r2SCAN+rVV10 predicts that amorphous Ta₂O₅-TiO₂-La₂O₃-Nb₂O₅ (molar ratio 40.3:38.7:12.1:8.9) (remark: a learned potential made the glass; this method failed its lab check; its conductivities tend to be low) has an Allen–Feldman thermal conductivity κAF at T = 600 K of 0.868 W/(m·K).
r2SCAN+rVV10 gives amorphous Al₀.₅₂Hf₀.₃₈Si₀.₁O₀.₇N₀.₇ (remark: a learned potential made the glass) a density of 6.20 g/cm^3.
r2SCAN with HSE06's shift predicts that amorphous Te₆₄Sb₂₈Ge₈ (remark: a learned potential made the glass) has a n(1550 nm) of 4.969.
r2SCAN+rVV10 gives amorphous Hf84Al16 oxide (remark: a learned potential made the glass; this method failed its lab check; its conductivities tend to be low) an Allen–Feldman thermal conductivity κAF at T = 100 K of 0.399 W/(m·K), an Allen–Feldman thermal conductivity κAF at T = 150 K of 0.562 W/(m·K), an Allen–Feldman thermal conductivity κAF at T = 200 K of 0.692 W/(m·K), an Allen–Feldman thermal conductivity κAF at T = 250 K of 0.789 W/(m·K), an Allen–Feldman thermal conductivity κAF at T = 400 K of 0.949 W/(m·K) and an Allen–Feldman thermal conductivity κAF at T = 500 K of 1.00 W/(m·K).
r2SCAN+rVV10 predicts that amorphous Ta₂O₅-HfO₂ (molar ratio 80.2:19.8) (remark: a learned potential made the glass) has a Cahill minimum lattice thermal conductivity at 300 K of 0.73 W/(m·K), a Cahill–Pohl κ_min(T → ∞) of 0.78 W/(m·K), a longitudinal sound velocity of 3.88 km s⁻¹ and a shear wave velocity of 2.14 km s⁻¹.
HSE gives Fᵢ in amorphous Al₂₀La₂₀O₆₀ (⟨…⟩ over sites) (remark: this method missed its lab check; a learned potential made the glass; only 2 of 6 sites gave a value) a vertical trap level above the valence band edge for q = 0 → -1 of 3.11 eV and an EC − Et, vertical transition 0 → -1 of 2.24 eV.
HSE predicts that interstitial Cl in amorphous InGaZnO4 (remark: this method failed its lab check; a learned potential made the glass) has a standard deviation of the (+1/0) charge transition level above the VBM across sites of 0.30 eV, a standard deviation of the (0/-1) charge transition level above the VBM across sites of 0.23 eV and a standard deviation of the (+1/-1) charge transition level above the VBM across sites of 0.18 eV.
r2SCAN+rVV10 predicts that amorphous Al₂O₃-ZnO-In₂O₃ (molar ratio 29.9:50.7:19.4) (remark: a learned potential made the glass) has a mean Z*_Al of 2.76 e, a mean Z*_In of 3.15 e, a mean Z*_O of -1.99 e and a mean Z*_Zn of 2.11 e.